Computed values

Formula; Space group; Case; Method; Result
LaRh; Fm-3m; (100) surface; DFT (PBE); surface energy 0.70 J m⁻²
Sn2AlNb4Zr; I4/mcm, #140; -; DFT (PBE); calculated E_gap 0.00 eV